Computed values

Formula	Symmetry	System	Method	Remark	Result
ferroelectric orthorhombic hafnium oxide	-	(O$_{\mathrm{i}}$–O$_{\mathrm{i}}$) defect complex, charge -1, spin 1/2, about C1 symmetry, nucleus: O with 1 O at 1.43 Å and 3 Hf at 2.08 to 2.69 Å, part of the defect, 3.0 Å from the atom with the most spin	r²SCAN on HSE06 geometries	this charge is never the stable one; the electron may be partly the host's own; in a test radical the isotropic part was over 25% off the all-electron value	¹⁷O isotropic hyperfine coupling constant -0.09 MHz; anisotropic part b of the ¹⁷O hyperfine interaction (A∥ = a$_{iso}$ + 2b) -0.42 MHz
α-alumina	R-3c	(Si$_{\mathrm{Al}}$–Zr$_{\mathrm{Al}}$) defect complex, charge -1, spin 1/2, about C1 symmetry, nucleus: O with 2 Al at 1.73 to 1.74 Å and 1 Zr at 2.10 Å, 2.1 Å from the atom with the most spin	DD-PBE0 on HSE06 geometries	this charge is never the stable one	¹⁷O isotropic hyperfine coupling constant -1.02 MHz; anisotropic part b of the ¹⁷O hyperfine interaction (A∥ = a$_{iso}$ + 2b) -5.25 MHz; oxygen-17 quadrupole coupling constant (QCC) -2.80 MHz; Voronoi spin population of the atom 0.053 electrons
quartz (silica)	P3$_{2}$21	(Sn$_{\mathrm{Si}}$–Na$_{\mathrm{i}}$) defect complex, charge 0, spin 1/2, about C1 symmetry, nucleus: O with 2 Si at 1.61 to 1.62 Å, 3.46 Å from the atom with the most spin	DD-PBE0 on HSE06 geometries	-	¹⁷O isotropic hyperfine coupling constant -14.3 MHz; anisotropic part b of the ¹⁷O hyperfine interaction (A∥ = a$_{iso}$ + 2b) -1.77 MHz; oxygen-17 quadrupole coupling constant (QCC) -5.52 MHz; Voronoi spin population of the atom 0.034 electrons
ordered Hf$_{0.5}$Zr$_{0.5}$O$_{2}$	Pc	(Y$_{\mathrm{Hf}}$–V$_{\mathrm{O}}$) defect complex, polar orthorhombic phase, Hf and Zr in alternate (001) planes, charge 0, spin 1/2, on the O site with 2 Hf and 1 Zr at a mean 2.11 Å, about C1 symmetry, nucleus: O with 2 Zr at 2.08 to 2.19 Å, 1 Hf at 2.10 Å and 1 Y at 3.02 Å, 4.75 Å from the atom with the most spin	DD-PBE0 on HSE06 geometries	-	¹⁷O isotropic hyperfine coupling constant -9.52 MHz; anisotropic part b of the ¹⁷O hyperfine interaction (A∥ = a$_{iso}$ + 2b) -2.97 MHz; oxygen-17 quadrupole coupling constant (QCC) -1.28 MHz; Voronoi spin population of the atom 0.039 electrons
rutile germanium dioxide	-	(Ga$_{\mathrm{Ge}}$–Si$_{\mathrm{Ge}}$) defect complex, charge +1, spin 1, about Cs symmetry, nucleus: O with 1 Si at 1.85 Å, 1 Ge at 2.07 Å and 1 Ga at 2.10 Å, 3.09 Å from the atom with the most spin	HSE06	-	¹⁷O isotropic hyperfine coupling constant -28.2 MHz; anisotropic part b of the ¹⁷O hyperfine interaction (A∥ = a$_{iso}$ + 2b) -62.2 MHz; oxygen-17 quadrupole coupling constant (QCC) -11.5 MHz; η 0.42; Voronoi spin population of the atom 0.808 electrons; site-projected net spin of s character (PAW sphere) 0.013 electrons
monoclinic zirconia	P2$_{1}$/c	Ru$_{\mathrm{Zr}}$ defect, charge +1, spin 3/2, about C1 symmetry, nucleus: O with 1 Ru at 1.93 Å and 2 Zr at 2.12 Å, 1.93 Å from the atom with the most spin	PBEsol on HSE06 geometries	-	¹⁷O isotropic hyperfine coupling constant -2.43 MHz; anisotropic part b of the ¹⁷O hyperfine interaction (A∥ = a$_{iso}$ + 2b) -4.21 MHz; oxygen-17 quadrupole coupling constant (QCC) -3.99 MHz; Voronoi spin population of the atom 0.114 electrons
MgO (magnesium oxide)	-	(Ga$_{\mathrm{Mg}}$–Ti$_{\mathrm{Mg}}$) defect complex, charge 0, spin 1/2, about C2v symmetry, nucleus: O with 5 Mg at 2.01 to 2.16 Å and 1 Ga at 2.24 Å, 3.5 Å from the atom with the most spin, mean of 2 alike	r²SCAN on HSE06 geometries	this charge is never the stable one; in a test radical the isotropic part was over 25% off the all-electron value	¹⁷O isotropic hyperfine coupling constant 11.5 MHz; anisotropic part b of the ¹⁷O hyperfine interaction (A∥ = a$_{iso}$ + 2b) 1.43 MHz